Formula  System  Method  Remark  Result
α-cristobalite SiO2(101) with 4.9 single silanols per nm²  reaction O-Si(NMe2)3* + H2O → O-Si(NMe2)2(OH)* + HNMe2 (co-reactant's ligand exchange; following O-H* + Si(NMe2)4 → O-Si(NMe2)3* + HNMe2; the grafted Si is bonded to one O of the surface), 1.63 nm² cell  RPBE//r2SCAN+rVV10  r2SCAN+rVV10 missed its lab check on barriers  activation barrier (from the adsorbed state) 1.39 eV; transition-state energy (relative to the separated reactants) 1.06 eV; reverse barrier (from the adsorbed products) 1.79 eV
interstitial Zn near the interface in model 2 of a-SiO2 on a-InGaZnO4  depth of 0.7 Å in amorphous SiO2 from interface 1, 4 O neighbor(s) in charge state +2, 4 O neighbor(s) in charge state 0  TASK  one site in one model; one charge is only metastable; includes a wider rearrangement of the stack; the same calculation in HSE06 missed its lab check  transition level above valence band of amorphous InGaZnO4 (+2/+1) 2.49 eV
amorphous 2:1:2 indium-gallium-zinc oxide  Zn atom (bonded to 4 O; 2.87 Å from the defect) at interstitial H (charge +1; as a hydroxyl; nearest metals Zn at 2.4 Å, In at 2.7 Å, In at 2.7 Å, In at 2.8 Å and Zn at 2.9 Å)  r²SCAN  not checked against measurements; a learned potential made the glass; without the cell's charged background, about 0.2 eV higher per unit of positive charge; with the core hole its sign may differ  initial-state Zn 1s binding-energy shift (relative to its element's mean in the defect-free film) -0.09 eV; initial-state Zn 1s binding-energy shift (relative to the same atom without the defect) -0.13 eV
dissociation of adsorbed CH2N into adsorbed CH2 and N on the Co/Si-terminated CoSi2(110) surface  -  r2SCAN+rVV10//rev-vdW-DF2  not checked against measurements  reaction energy (each species adsorbed separately) -0.45 eV